Calculated properties

[DFT (PBEsol)] ZrBi₂CaO₆ (space group No. 146), external pressure of 6 GPa: wavenumber of the lowest-lying optical phonon at the Brillouin zone centre (negative if imaginary) = 92.94 cm^-1, mean electronic dielectric constant ε_∞ = 5.941, long-wavelength refractive index n_∞ averaged over polarisation directions = 2.437, double refraction (n_e − n_o) = -0.092
[DFT (PBEsol)] Al₂Ni₃PdZr₂ (space group No. 156): wavenumber of the lowest-lying optical phonon at the Brillouin zone centre (negative if imaginary) = 109.2 cm^-1, phonon-induced electrical resistivity parallel to the basal plane at 300 K = 22.60 μΩ-cm, e-ph resistivity at 300 K (I ∥ c) = 31.55 μΩ-cm, electron-phonon coupling strength λ = 0.442, average distance an electron travels between collisions at 300 K = 4.687 nm
[r2SCAN meta-GGA] B-type gadolinium(III) oxide: wavenumber of the lowest-lying optical phonon at the Brillouin zone centre (negative if imaginary) = 67.56 cm^-1
[HSE06 hybrid DFT] Bi₂CuNi (space group No. 164): wavenumber of the lowest-lying optical phonon at the Brillouin zone centre (negative if imaginary) = 74.12 cm^-1
[PET-OMat-S (machine-learned potential)] Cu₃RhHf₂ (space group No. 99), external pressure of 8 GPa: wavenumber of the lowest-lying optical phonon at the Brillouin zone centre (negative if imaginary) = 79.94 cm^-1
[CHGNet 0.3.0 (machine-learned potential)] CaF2-type nickel disilicide, biaxially strained by -2.25% in the (110) plane: wavenumber of the lowest-lying optical phonon at the Brillouin zone centre (negative if imaginary) = -88.76 cm^-1
[DFT (PBEsol)] ordered Sn₀.₅Ge₀.₁₂₅Si₀.₃₇₅ (space group No. 160): wavenumber of the lowest-lying optical phonon at the Brillouin zone centre (negative if imaginary) = 26.93 cm^-1
[DFT (PBEsol)] In2Al2P3Sb (space group R3m): wavenumber of the lowest-lying optical phonon at the Brillouin zone centre (negative if imaginary) = 40.86 cm^-1
[DFT (PBEsol)] B₅P₂AsBi₂ (space group No. 5): wavenumber of the lowest-lying optical phonon at the Brillouin zone centre (negative if imaginary) = 117.0 cm^-1, mean electronic dielectric constant ε_∞ = 12.77, long-wavelength refractive index n_∞ averaged over polarisation directions = 3.573
[DFT (PBEsol)] VRhSb (space group F-43m), at 2.5 GPa: wavenumber of the lowest-lying optical phonon at the Brillouin zone centre (negative if imaginary) = 207.8 cm^-1
[EAM (force field)] WTi4 (space group C2/m): wavenumber of the lowest-lying optical phonon at the Brillouin zone centre (negative if imaginary) = 94.80 cm^-1
[vdW-DF-cx] F (space group R-3m), at 2 GPa: wavenumber of the lowest-lying optical phonon at the Brillouin zone centre (negative if imaginary) = 88.35 cm^-1